First-principles data

We ran BLYP on AuAg₃(001) in Cmcm (7.1 Å thick layer) (remark: doubtful: it includes the strain energy of another functional's geometry) and found that its γ_surf is 0.51 J m-2.
When KCuTe(11-20) in P-6m2 (6.6 Å thick layer) is calculated with HSE06 hybrid DFT, the mean nearest-neighbour (NN) spacing is 2.764 Å, the film thickness measured between the outermost atomic centers is 4.782 Å and the smallest interatomic separation is 2.438 Å.
When MgRuIrGe(110) in F-43m (6.4 Å thick layer) is calculated with r2SCAN meta-GGA, the density of states within about 0.2 eV of the Fermi energy is 0.674 states/eV per atom.
We ran HSEsol on CaPd₂InGa(100) in P4/nmm (6.5 Å thick layer) and found that its density of states within about 0.2 eV of the Fermi energy is 0.316 states/eV per atom.
We ran DFT (PBEsol) on Co_Ca in fluorite calcium difluoride (1 of 8 replaced) and found that its total spin magnetic moment of the cell is 3 μB and its largest on-site spin moment is 2.639 μB.
We ran DFT (PBEsol) on TaMo₃C₂N₂ in P-6m2 and found that its density of states within about 0.4 eV of the Fermi energy is 0.257 states/eV per atom.
We ran HSE06 hybrid DFT on the (100) surface of YbCuAs2 in P4/nmm (9.7 Å film) and found that its vacuum work function is 4.46 eV.
We ran r2SCAN meta-GGA on LaSc₂Ga₂(100) in I4/mmm (4.4 Å thick layer) and found that its mean nearest-neighbour (NN) spacing is 2.658 Å, its film thickness measured between the outermost atomic centers is 2.482 Å and its smallest interatomic separation is 2.464 Å.
When N_B in Co₂B (dicobalt boride) in I4/mcm (1 of 8 replaced) is calculated with PBEsol+DMFT, the maximum long-time d-shell magnetic moment in the paramagnetic phase is 0.539 μB and the highest instantaneous on-site magnetic moment of the d electrons is 1.540 μB.
We ran HSE06 hybrid DFT on NbAuSe₂(10-10) in P6₃/mmc (8.9 Å thick layer) (remark: doubtful: it includes the strain energy of another functional's geometry) and found that its γ_surf is 0.84 J m-2.
When H₈N₂ClF in F-43m is calculated with SevenNet-l3i5 (machine-learned potential), the maximum phonon frequency at Γ (simulation cell) is 3151 cm⁻¹.
When CsLi₂YBr₆ in P1 is calculated with HSE06 hybrid DFT, the theoretical largest Eg near the Fermi energy is 5.525 eV and the theoretical HOMO-LUMO gap is 5.525 eV.